Formula, Space group, System, Functional, First-inflection energy of the nitrogen K absorption edge with a full 1s core hole [eV], Position of the first N K-edge XANES peak (full core hole) [eV], σ_abs at the first N K-edge XAS peak (FCH) [Mb], Photon energy of the most intense N 1s NEXAFS resonance with a full core hole [eV]
ScTi4N5, Immm, "element: N, hole: whole", "r2SCAN, with a whole hole", 397.3, 398.8, 1.386, 398.8